Computed values

crystal, space group, method, remark, mixing energy relative to ZrTiMoO6 and HfZrMoO6 in the Cm structure [meV per atom]
ordered Hf0.5ZrTi0.5MoO6, P1, HSE06, doubtful: it includes the strain energy of another functional's geometry, -1.474